AlH$_3$(N(CH$_3$)$_3$)* decomposition to AlH$_3$* and N(CH$_3$)$_3$* on the aluminum-terminated (100) surface of NiAl by harmonic transition-state theory on optB88-vdW//rev-vdW-DF2 (remark: the same calculation in rev-vdW-DF2 missed its lab check on barriers) → log10(k$_1$/s⁻¹), forward step, T = 200 °C 4.1, log10(k$_1$/s⁻¹), forward step, T = 300 °C 5.9, log10(k$_1$/s⁻¹), forward step, T = 400 °C 7.1, common logarithm of the rate constant of the back reaction in s⁻¹ per site, at 300 °C and unit coverages 6.9, common logarithm of the reaction probability per molecule striking the surface from the gas at 300 °C 0.0